When Sn<sub>2</sub>SSe [P2<sub>1</sub>/c] is calculated with revPBE+SOC (remark: doubtful: it includes the strain energy of another functional's geometry), the energy relative to the Pmn21 order is -0.999 meV/atom.

When SnGeS<sub>2</sub> [Cc] is calculated with r²SCAN+rVV10 (remark: doubtful: it includes the strain energy of another functional's geometry), the energy relative to the Pmn21 order is -6.805 meV/atom.

When InGaAs2 [Aem2] is calculated with MACE-MPA-0 (machine-learned potential), the energy relative to the Pmn21 order is -2.374 meV/atom.

When Cu<sub>3</sub>PS<sub>4</sub> [Pc] is calculated with WC (remark: doubtful: it includes the strain energy of another functional's geometry), the energy relative to the Pmn21 order is 133.6 meV/atom.

We ran r²SCAN+rVV10 on W<sub>2</sub>SSe<sub>3</sub> [P3m1] and found that its energy relative to the Pmn21 order is 3.905 meV/atom.